Computed values

Compound	Case	Theory	Remark	Work function Φ [eV]
oP10-FeB4	(0 1 0) surface, d_slab = 5.3 Å	DFT-LDA	doubtful	6.08